DFT results

At the PET-OMAD-S (machine-learned potential) level, Au2In3Sb in R3m shows a Voigt–Reuss–Hill shear modulus of 7.23 GPa, a polycrystalline Young's modulus (Hill) of 20.98 GPa, an elastic stiffness c11 of 82.12 GPa, an elastic stiffness c12 of 68.57 GPa, an elastic stiffness c13 of 64.28 GPa and an elastic stiffness c33 of 79.79 GPa.
According to PET-OMat-S (machine-learned potential), ordered Hf0.5Zr0.5NbV2Ge2 in I4mm has a Voigt–Reuss–Hill shear modulus of 57.77 GPa, a polycrystalline Young's modulus (Hill) of 154.9 GPa, an elastic stiffness c11 of 340.3 GPa, an elastic stiffness c12 of 41.03 GPa, an elastic stiffness c13 of 96.28 GPa and an elastic stiffness c33 of 311.3 GPa.
At the PET-OMAD-S (machine-learned potential) level, Be3Se5TeZn3 in P3m1 shows a Voigt–Reuss–Hill shear modulus of 34.55 GPa, a polycrystalline Young's modulus (Hill) of 88.16 GPa, an elastic stiffness c11 of 115.8 GPa, an elastic stiffness c12 of 41.68 GPa, an elastic stiffness c13 of 35.52 GPa and an elastic stiffness c33 of 133.1 GPa.
At the Stillinger-Weber (force field) level, ordered Cd0.8Zn0.2S0.6Te0.4 in R3m shows a Voigt–Reuss–Hill shear modulus of 28.24 GPa, a polycrystalline Young's modulus (Hill) of 73.36 GPa, an elastic stiffness c11 of 100.5 GPa, an elastic stiffness c12 of 41.63 GPa, an elastic stiffness c13 of 39.22 GPa and an elastic stiffness c33 of 106.3 GPa.